At the sX-LDA level, Cs₂SrH₄ (space group I4/mmm) shows a volume per atom of 24.1 Å3/atom.